First-principles data

* CuInSe2 with 30% CuGaSe2, doped with 10^19 cm⁻³ Li, grown at 580 °C with anion share 0.9 and copper share 0.75: r2SCAN acceptor level 0.0393 eV, log10 of the compensating charge per cm³ 17.82, supersaturation -0.460 eV
* CuAl2-type FeGe2: DFT-r2SCAN formation energy 0.10 eV per atom